formula, symmetry, case, method, result
N2NbV, "P-6m2, #187", "(11-20) slab, 8.6 Å thick film", PBEsol, electronic density of states near the Fermi level (within about 0.2 eV) 0.569 states/eV per atom
marcasite-type As2Ni, -, "(100) slab, 11.8 Å thick film", PBEsol, specific surface energy 1.46 J m-2